Simulation summary

* one F atom replacing one O atom in a-InGaZnO4 at a reduced density of 5.24 g/cm³, at an O position whose bonds measured 2.02 and 2.04 Å to Zn and 2.22 and 2.23 Å to In before the defect was created: DD-PBE0 (remark: a learned potential made the glass; not checked against measurements; one site in one model) O vacancy filling energy relative to ½F2 (q = 0 empty, q = +1 filled, E_F at the CBM, negative if exothermic) -4.35 eV, O vacancy filling energy relative to ½F2 (q = +2 empty, q = +1 filled, E_F at the CBM, negative if exothermic) -5.61 eV
* substitutional N at the O site in a-InGaZnO with In:Ga:Zn = 1:1:2, at an O position whose bonds measured 1.79 and 1.85 Å to Ga and 1.94 Å to Zn before the defect was introduced: HISS (remark: a learned potential made the glass; not checked against measurements, and a related check on crystals missed; one site in one model) O vacancy filling energy relative to ½N2 (q = 0 empty, q = -1 filled, E_F at the CBM, negative if exothermic) -0.44 eV, O vacancy filling energy relative to ½N2 (q = +2 empty, q = -1 filled, E_F at the CBM, negative if exothermic) -1.22 eV